Computed values

- MnFe6Al5, (010) surface slab, slab thickness ca. 12 Å, Miller indices {110} in the underlying cubic lattice, Mg substitution at the outermost Al positions: DFT-r2SCAN (remark: doubtful) magnetic moment 0.89 μB/atom
- (100)-oriented LaPtGe3 surface (space group P2/m), thickness t = 17.0 Å: DFT-r2SCAN average DOS within approximately ±0.2 eV of the Fermi level 0.360 states/eV per atom
- Au7Sb3 (space group P-1), neutral antisite gold on the antimony sublattice (10-fold site), 30-atom simulation cell, Au-rich chemical potentials: rev-vdW-DF2 (remark: doubtful: it includes the strain energy of another functional's geometry) defect formation enthalpy ΔHf -0.23 eV
- Bi2Sb2STe5 (space group P2/m), two-dimensional crystal, 2 layers thick: TASK VBM depth below vacuum 4.96 eV
- K4IrO4 (space group C2/m), substitutional chlorine impurity at the oxygen site, site fraction 1/16: DFT-r2SCAN cell spin magnetic moment 11 Bohr magnetons, largest on-site spin moment 1.359 Bohr magnetons
- CoNi2, (0001) surface slab, slab thickness ca. 12 Å, Miller indices {111} in the underlying cubic lattice, Fe substitution at the outermost Ni positions: PBEsol+SOC electron work function 5.26 eV
- Sr2Hg3Al (space group P-6m2): DFT-r2SCAN mass per unit volume 7.941 g/cm^3, nearest-neighbor distance averaged over all atoms 3.053 Å, a-axis lattice constant 4.922 Å, unit cell dimension c 8.015 Å, average nearest-neighbor distance around Hg (CN = 3) 2.841 Å
- LuH2Br (space group R-3m), two-dimensional crystal, 2 layers thick: HSE06+D3 computed direct band gap 2.795 eV
- BaMgO2 (space group P3121): DFT-r2SCAN a-axis lattice constant 5.898 Å, unit cell dimension c 6.747 Å
- (110)-oriented HfNb2Mo surface (space group P4/mmm), thickness t = 9.1 Å: DFT-HSE06 computed band gap 0.00 eV
- WAl (space group Fd-3m), (111) surface, 10.8 Å film: DFT-PBEsol computed band gap 0.00 eV
- Au9Ag2Sn (space group P4/mmm), neutral antisite tin on the gold sublattice (site 3 of 4), 24-atom host supercell, chemical potentials taken from the elemental phases: vdW-DF3-opt1 (remark: doubtful: it includes the strain energy of another functional's geometry) defect formation enthalpy ΔHf -0.34 eV